Compound  Space group  System  Method  Remark  Result
S segregated at the fcc Cu Σ5 (210)[001] symmetric tilt GB  -  segregant areal density 1.17 nm^-2  PBEsol  the same calculation in r2SCAN missed its lab check  strongest-binding-site segregation energy, relative to the most stable site in bulk Cu (negative if bound) -1.08 eV
amorphous SiO$_2$ film surface with an areal OH density of 4.1/nm²  -  reaction [C4H10O2Si]H* + MoO2Cl2 → [C4H10O2Si]MoO2Cl* + HCl at a full inhibitor layer of butyltrihydroxysilane (bound by Si(nBu)(OH)3 + H* → SiC4H11O2* + H2O; 2.8 per nm²), in-plane cell area 1.45 nm², pressure of the gas 10 Pa  transition-state theory on HSE06-D3(BJ)//r²SCAN+rVV10  not checked against measurements; one patch of a glass that a learned potential made; the slab has a lower form; with estimated vibrations  common logarithm of the net per-site reaction rate in s⁻¹ at 250 °C, competition from other reactions ignored 1.2; common logarithm of the net per-site reaction rate in s⁻¹ at 400 °C, competition from other reactions ignored 0.7; common logarithm of the net per-site reaction rate in s⁻¹ at 550 °C, competition from other reactions ignored 0.5
CH$_3$NH* dissociation to CH$_2$NH* + H* at the (110) surface of tungsten  -  -  r²SCAN+rVV10//rev-vdW-DF2  not checked against measurements  reaction energy at infinite separation of the adsorbed species -0.93 eV
amorphous InGaZnO4 of low density (5.53 g/cm³)  -  Zn atom (bonded to 4 O at 1.95 to 2.00 Å), defect-free, quenched sample 1  r2SCAN  such values missed their lab check; a learned potential made the glass  ⁶⁷Zn C_Q -15.7 MHz; quadrupolar asymmetry 0.57
the reaction Si(CH3)2(N(C(CH3)(NCH3))(CH3))* → Me-amd* + Si(CH3)2* on Ir(111)  -  Me-amd: N,N'-dimethylacetamidinate  r²SCAN+rVV10//rev-vdW-DF2  not checked against measurements  reaction energy at infinite separation of the adsorbed species -0.45 eV
Pt(acac) adsorbed on Si-terminated PtSi(011) (axes b < a < c)  -  acac: acetylacetonate  optB88-vdW//rev-vdW-DF2  the same calculation in rev-vdW-DF2 missed its lab check  E$_f$ (vs. Pt(s), CH$_4$(g), H$_2$O(g), H$_2$(g)) 3.27 eV
gas-phase dissociative electron attachment e⁻ + Ru(EtCp)Me(CO)2 → Ru(EtCp)Me(CO)⁻ + CO  -  -  ωB97M-V//ωB97X-D3(BJ)  not checked against measurements  thermochemical threshold at 0 K 0.66 eV
Si(100)-(2×1):H surface (one H per dimer atom) after substitution of F for H at 3.4 sites/nm²  -  recoil ejection of SiF from the surface, single trajectory, recoil energy 8.689 eV, whole SiF group kicked along the outward surface normal, 3 Si–Si bonds to the surface, group's Si atom 1.51 Å below the topmost atom, 1.18 nm² cell, 0 K  r²SCAN molecular dynamics  -  F$_{restoring}$ on SiF at t = 101.8 fs 0.87 eV/Å; F$_{restoring}$ on SiF at t = 128.8 fs 0.49 eV/Å; F$_{restoring}$ on SiF at t = 160.3 fs 0.24 eV/Å
ZnO with 33.3% cation-site Mg doping in the layered-hexagonal (h-BN-type) phase, layers held planar  -  Zn$_{32}$Mg$_{16}$O$_{48}$ SQS supercell, one configuration, coherent with wurtzite (0001) at 0% biaxial strain  PBEsol  not checked against measurements  energy difference from the wurtzite film, E − E$_{film}$(wurtzite) 198.7 meV per formula unit
cyclo[CH2CH2CHCHCH] adsorbed on Ni/Si-terminated NiSi(010) (axes b < a < c)  -  -  rev-vdW-DF2  -  shortest adsorbate-to-substrate C–Si bond distance 1.89 Å; length of the longest C-C bond within the adsorbed species 1.57 Å
(Be, O)-codoped zb-Al$_{0.75}$Sc$_{0.25}$N (Be on 4.17% of cation sites, O on 4.17% of anion sites)  -  fully relaxed, single Al$_{34}$Sc$_{12}$Be$_2$N$_{46}$O$_2$ SQS  PBEsol  not checked against measurements  total energy relative to the wurtzite structure 93.3 meV per formula unit
amorphous form of Ga$_2$O$_3$  -  Ga atom (bonded to 5 O at 1.81 to 2.30 Å) (the lower in coupling of 2 such), non-defective cell, melt-quench realization 1  r2SCAN  such values missed their lab check; a learned potential made the glass  gallium-71 quadrupolar coupling C_Q -23.9 MHz; quadrupolar asymmetry 0.58
clean (110) surface of molybdenum  -  surface Mo atom (bonded to 10 Mo, and to Ta and Cl of the adsorbate; level with the adsorbate-free surface's top heavy atom; one of 2 alike) beside the adsorbed product of the step TaCl5 → TaCl4* + Cl*, 0.89 nm⁻² coverage  r²SCAN ΔSCF on r²SCAN+rVV10 geometries  its lab check passed, but had no case like this; the product may have lower forms  Mo 3d5/2 core-electron binding energy (CEBE) from E$_F$ on a scale anchored to one measured line 227.55 eV; Mo 3d5/2 core-level shift with respect to the substrate line -0.34 eV; initial-state contribution to the Mo 3d5/2 core-level shift relative to the substrate peak -0.34 eV; Mo 3d5/2 final-state shift vs. the substrate line 0.00 eV
amorphous multicomponent oxide with In, Ga and Zn cations in a mole ratio of 4:2:3  -  In atom (bonded to 6 O; to 5 O without the defect; 2.98 Å from the defect) at interstitial H (charge +1; as a hydroxyl; nearest metals Zn at 2.3 Å, In at 2.6 Å, In at 2.6 Å, Zn at 2.6 Å and In at 3.0 Å)  r2SCAN  not checked against measurements; a learned potential made the glass; the structure isn't a minimum in HSE06; includes a lasting rearrangement of the glass; without the cell's charged background, about 0.2 eV higher per unit of positive charge; with the core hole its sign may differ  In 1s binding energy shift in the initial-state approximation, relative to the In mean in the pristine film 0.07 eV; initial-state In 1s core-level shift (CLS) from the same atom's binding energy in the pristine structure 0.06 eV
amorphous multicomponent oxide with In, Ga and Zn cations in a mole ratio of 10:1:1  -  Zn atom (bonded to 3 O; to 4 O without the defect; 3.50 Å from the defect) at interstitial H (charge -1; as H on metal; nearest metals In at 1.8 Å, In at 2.0 Å, Ga at 3.2 Å, In at 3.3 Å and Zn at 3.5 Å)  HSE06 on r²SCAN geometries  such values missed their lab check; a learned potential made the glass; usually not the lowest form at this charge  ⁶⁷Zn C_Q 44.1 MHz
gaseous TeO(OH)2  -  name: dihydroxooxotellurium  CCSD(T)//ωB97X-D3(BJ)  not checked against measurements  VIE 10.59 eV; adiabatic ionization energy 10.14 eV; adiabatic electron affinity 1.08 eV; E(neutral) − E(anion) at the anion's equilibrium geometry 2.65 eV
reaction 1/2 [RhCl3]2(g) + 3/2 HCHO(g) → Rh(s) + 3/2 CO(g) + 3 HCl(g)  -  -  rev-vdW-DF2  this method missed its lab check, putting depositions too far uphill  reaction energy without zero-point or thermal corrections -1.08 eV; Gibbs reaction energy at 200 °C, all gases at 1 bar each -2.84 eV; Gibbs reaction energy at 300 °C, all gases at 1 bar each -3.15 eV; Gibbs reaction energy at 400 °C, all gases at 1 bar each -3.46 eV
adsorbed CH$_2$ on a bare monoclinic HfO$_2$ ($\bar{1}$11) surface  -  undissociated, 0.76 molecules/nm²  r²SCAN+rVV10  not checked against measurements; a bond of the surface opens  E$_{ads}$ (negative for stable adsorption) -3.01 eV
gaseous WCl5⁻  -  triplet, anion of: tungsten pentachloride  ωB97M-V//ωB97X-D3(BJ)  the singlet is spin-contaminated, so the true gap is probably about twice this  singlet–triplet splitting ΔE$_{ST}$ (singlet minus triplet, no ZPE) 0.34 eV
HfSiO4  I41/amd  F on O's site, charge 0, spin 1/2, about Cs symmetry, nucleus: Si with 4 O at 1.64 to 1.66 Å and 1 Si at 2.66 Å, 2.66 Å from the atom with the most spin  HSE06  this charge is never the stable one  integrated spin magnetization in the atom's Voronoi volume 0.098 electrons; p-orbital spin population in the atom's PAW sphere 0.012 electrons; d contribution to the site's PAW-sphere spin magnetisation 0.016 electrons
AlHF$_2$(a) → AlHF(a) + F(a) on RhAl(110)-Al/Rh  -  -  rev-vdW-DF2  this method missed its lab check  reaction barrier measured from the adsorbed reactant 1.04 eV; transition-state energy referenced to the vapor-phase reactant -1.58 eV
AlN(10-10), with one NH2 on each top Al and one H on each top N  -  reaction N-H* + SiH2Cl2 → N-SiH2Cl* + HCl (first ligand exchange), 0.93 nm² cell  transition-state theory on ωB97M-V//r²SCAN+rVV10  r2SCAN+rVV10 missed its lab check on barriers; a barrierless path may exist; a higher saddle may lie on the way; the saddle may be that of another motion  log10 of the rate in s⁻¹ per unoccupied site for gas-phase reactant at 1 Torr crossing the barrier at 100 °C -4.1; log10 of the rate in s⁻¹ per unoccupied site for gas-phase reactant at 1 Torr crossing the barrier at 200 °C -3.1; log10 of the rate in s⁻¹ per unoccupied site for gas-phase reactant at 1 Torr crossing the barrier at 300 °C -2.4; log10 of the rate in s⁻¹ per unoccupied site for gas-phase reactant at 1 Torr crossing the barrier at 400 °C -1.9; log10 k (s⁻¹) for barrier crossing from the adsorbed state, 100 °C -2.9; log10 k (s⁻¹) for barrier crossing from the adsorbed state, 200 °C 0.6
amorphous multicomponent oxide with In, Ga and Zn cations in a mole ratio of 3:1:2  -  O atom (bonded to 3 In and 1 Zn; 3.33 Å from the defect) at interstitial H (charge -1; as a hydroxyl; nearest metals In at 2.6 Å, In at 2.6 Å, Ga at 2.7 Å, Zn at 2.8 Å and In at 3.1 Å)  LAK on r²SCAN geometries  such values missed their lab check; a learned potential made the glass; it may ionize in a larger cell; metals trap two of the electrons, and in HSE06 such forms are almost never as stable as charge +1  ¹⁷O quadrupolar coupling constant C_Q -1.39 MHz
bare β-Si3N4(0001)  -  surface N atom (bonded to 2 Si, and to Al of the adsorbate; 0.3 Å below the adsorbate-free surface's top heavy atom) beside intact adsorbed AlCl3, coverage 0.67 per nm²  HSE06 ΔSCF on r²SCAN+rVV10 geometries  its lab check passed, but had no case like this; the surface is metastable, as it has a lower form; at best metastable, as a reacted form is lower  nitrogen 1s ionisation energy referred to the adsorbate-free surface's vacuum level after calibration against a single measured line 402.98 eV; N 1s core-level shift with respect to the substrate line 0.32 eV